compound & system & method & remark & initial-state O 1s core-level shift (CLS) from the mean O binding energy in the defect-free film [eV] & ΔE$_{B}$(O 1s, initial state) with respect to the same site in the defect-free cell [eV] \\
\hline
a-InGaZnO$_{4}$ model prepared by cooling at 3 K/ps & O atom (bonded to 2 Ga and 1 Zn; to 3 Ga and 1 Zn without the defect; 3.03 Å from the defect) at an O vacancy holding one H (charge +1; as H on metal; the missing O was bonded to 2 In and 1 Ga; nearest metals Ga at 1.9 Å, In at 2.0 Å, In at 2.4 Å, Ga at 3.3 Å and Zn at 3.4 Å) & r2SCAN & not checked against measurements; a learned potential made the glass; without the cell's charged background, about 0.2 eV higher per unit of positive charge; with the core hole its sign may differ & 0.61 & 0.05 \\